{"formula": "ScSe", "sg": "P6_3/mmc", "xc": "DFT (r2SCAN)", "rigidity modulus [GPa]": 49.1, "elastic modulus [GPa]": 124, "Poisson's coefficient ν": 0.27, "theoretical density [g/cm3]": 5.05, "modulus of hydrostatic compression [GPa]": 89.2, "elastic anisotropy (universal index)": 0.69}
{"formula": "In2AuPd5", "sg": "Pbam", "xc": "DFT (r2SCAN)", "DOS(E_F) [per eV per atom]": 0.34}
{"formula": "Au2Sr8N", "sg": "C2/m", "xc": "r²SCAN+rVV10", "unscreened plasma frequency [eV]": 1.56, "rms band velocity at the Fermi level [×10⁵ m/s]": 2.68, "bulk resistivity × electron mean free path [×10⁻¹⁶ Ω m²]": 58.5, "smallest intraband plasma frequency [eV]": 1.36, "plasma frequency along the direction where it is highest [eV]": 1.76, "electrical resistivity times electron mean free path (ρ·λ) for transport along the best axis [×10⁻¹⁶ Ω m²]": 47.3}
{"formula": "Sn2Ni3Sr", "sg": "P6_3/mmc", "xc": "DFT (r2SCAN)", "Fermi-level DOS projected onto Sr 4d orbitals (per eV per Sr atom)": 0.34, "Fermi-level DOS projected onto Ni 3d orbitals (per eV per Ni atom)": 0.56, "Fermi-level DOS projected onto Sn 5s orbitals (per eV per Sn atom)": 0.037, "Fermi-level DOS projected onto Sn 5p orbitals (per eV per Sn atom)": 0.28}
{"formula": "SrRb2Br4", "sg": "Pbam", "xc": "r²SCAN+rVV10", "volume [Å³ per atom]": 38}
{"formula": "AlLa5S4", "sg": "I4/m", "xc": "r²SCAN+rVV10", "S 3p orbital occupancy per atom": 4.5, "S 3p-band center vs. E_F (occupied states) [eV]": -4.36}
{"formula": "Ni6ZrGe6", "sg": "P6/mmm", "xc": "DFT (r2SCAN)", "volume [Å³ per atom]": 13}
{"formula": "Y2ScRhGa3Ge2", "sg": "Amm2", "xc": "DFT (r2SCAN)", "real part of the dielectric function at 633 nm": 8.9, "ε″(633 nm)": 21}